DFT results

Calculations on Rb3Na5Ti4O12 [P2] with r²SCAN+rVV10 yield a net magnetic moment of 0.00 μB per atom. Calculations on Mg2RhAs [F-43m] with PBEsol yield a net magnetic moment of 0.00 μB per atom. With r²SCAN+rVV10, we obtain for ZrSCl [Pmmn] a net magnetic moment of 0.00 μB per atom. With r2SCAN, we obtain for AgAlS2 [P3m1] a net magnetic moment of 0.00 μB per atom. With r²SCAN+rVV10, we obtain for K3Na3As2 [P21/m] a net magnetic moment of 0.00 μB per atom. Calculations on In5N3 [P3m1] with r²SCAN+rVV10 yield a net magnetic moment of 0.00 μB per atom. Calculations on Rh2IrSn3 [Amm2] with r2SCAN yield a net magnetic moment of 0.00 μB per atom. With r²SCAN+rVV10, we obtain for PdPt2In3 [Cmmm] a net magnetic moment of 0.00 μB per atom.